Calculations on C15H13N3 (P-1) with r²SCAN+rVV10 yield a C45 of 1.6 GPa, a C46 of 1.6 GPa and a C56 of 0.2 GPa. With r²SCAN, we obtain for Sc6CuSn2 (P-62m) an occupation n_3d per Sc atom of 1.8, a Sc 3d-band center vs. E_F (occupied states) of -1.35 eV, an occupation n_3d per Cu atom of 9.6, a Cu 3d-band center vs. E_F (occupied states) of -3.50 eV, an occupation n_5s per Sn atom of 1.4 and a Sn 5s-band center vs. E_F (occupied states) of -7.73 eV.